Compound; Symmetry; Case; Theory; Result
Heusler MnCo₂Ge; -; As_Co, 6.25% As-doped; DFT-PBEsol; "DOS near EF (about ±0.4 eV) 0.453 states/eV per atom; spin polarisation of the electronic states near the Fermi level 35.22 %; total magnetization of the cell 40 μB; largest on-site spin moment 3.039 μB"
VGeSb; -; thin (100)-oriented layer, ~7 Å thick, indexed on the ordered crystal's axes, outermost V replaced by Ti; DFT-r2SCAN; E_vac − EF 4.1 eV
TaVO₅; Pnma, No. 62; -; PBE0-1/3; "computed widest gap in the density of states around EF 5.010 eV; computed energy gap between occupied and unoccupied states 5.010 eV"
(100) CaTaNO₂ surface; I4/mcm, No. 140; 8.1 Å slab; DFT-r2SCAN; surface formation energy 1.4 J/m²
Co₃Ag₂; P3m1, No. 156; -; DFT-PBEsol; "DOS near EF (about ±0.4 eV) 0.898 states/eV per atom; spin polarisation of the electronic states near the Fermi level -58.95 %; largest on-site spin moment 1.793 μB"
orthorhombic perovskite strontium zirconium trioxide; Pnma, No. 62; Pb_Zr, substituted fraction x = 1/8; HISS; "computed widest gap in the density of states around EF 5.414 eV; computed energy gap between occupied and unoccupied states 5.414 eV"
titanium trisulphide; P2₁/m, No. 11; Au_Ti, substituted fraction x = 1/8; TASK; "total magnetization of the cell 1 μB; largest on-site spin moment 0.210 μB"
(110) rocksalt strontium monosulfide surface; Fm3̄m, No. 225; 8.4 Å slab; vdW-DF; surface formation energy 1.0 J/m²
FrLiMgTe₂; I4̄m2, No. 119; -; PET-MAD-S 1.6 (machine-learned potential); "Hill shear modulus 13.64 GPa; E_Hill 33.00 GPa; C11 42.52 GPa; C12 5.51 GPa; C13 10.30 GPa; C33 33.48 GPa"
Cu₂SiS₃; Cmc2₁, No. 36; B_Si, substituted fraction x = 1/6; DFT-r2SCAN; "a-axis length 10.80 angstrom; cell length b 6.315 angstrom; lattice constant c 6.009 angstrom; mean dopant-site bond length (CN = 4) 1.972 angstrom; change in cell volume per atom -2.123 %"
hexagonal titanium diboride; -; Ir_Ti, substituted fraction x = 1/8; DFT (LDA); DOS near EF (about ±0.4 eV) 0.248 states/eV per atom
(112̄0) TlCdSbCl₆ surface; P312, No. 149; 10.2 Å slab; HSEsol; conduction band minimum below the vacuum level 3.4 eV